First-principles data

Q: What does DD-r2SCANH give for ordered Rb₂Se₀.₅Te₀.₅ (P4/mmm, No. 123) (in the unit cell of K₄SeTe)?
A: The calculated bandgap is 3.86 eV.

Task: estimate the r²SCAN result for Al3InS6 (Cm) (+1% biaxial strain in the (001) plane).
Answer: calculated bandgap 2.88 eV